At the transition-state theory on rev-vdW-DF2//r2SCAN+rVV10 level, the reaction O-H* + Ru(tmm)(CO)3 → O-Ru(CO)3(tmm·H)* (Ru(tmm)(CO)3 = tricarbonyl(trimethylenemethane)ruthenium) at a full inhibitor layer of bis(dimethylamino)dimethylsilane (bound by SiMe2(NMe2)2 + H* → SiC4H12N* + C2H7N; 0.7 per nm²) on methylated a-SiO₂ representing SiOCH, with surface densities of 2.8 nm⁻² for Si-CH₃ and 1.4 nm⁻² for OH (1.45 nm² cell, gas at 10 Pa) (remark: not checked against measurements; one patch of a glass that a learned potential made; the slab may have a lower form; with estimated vibrations) shows a log10 of the rate constant of the reaction from the adsorbed state in s⁻¹ (250 °C) of -4.7.